Simulation summary

BaCeO3 (Imma)
functional: r²SCAN
elastic constant (C11): 183 GPa
elastic constant (C12): 68.1 GPa
elastic constant (C13): 89.8 GPa
elastic constant (C22): 189 GPa
elastic constant (C23): 88.1 GPa
elastic constant (C33): 222 GPa

SrEuAu2Sb2 (P-3m1), 121Sb Mössbauer spectrum
functional: r2SCAN+rVV10
isomer shift against InSb (Sb): 1.46 mm/s
quadrupole coupling (Sb): 9.92 mm/s
field gradient Vzz (Sb): -22.6 ×10²¹ V/m²
field gradient's asymmetry (Sb): 0.00

BaAg$_{4}$As$_{3}$ (P4/mmm)
functional: r²SCAN
plasma frequency: 3.48 eV
rms Fermi velocity: 6.27 ×10⁵ m/s
resistivity times mean free path: 26.5 ×10⁻¹⁶ Ω m²
lowest plasma frequency: 3.41 eV
highest plasma frequency: 3.61 eV
resistivity times mean free path along best axis: 23.5 ×10⁻¹⁶ Ω m²

La$_{4}$Y$_{11}$S$_{22}$ (C2/m)
functional: r²SCAN
nearest neighbours (Y–S): 2.67 Å
nearest neighbours (La–S): 2.94 Å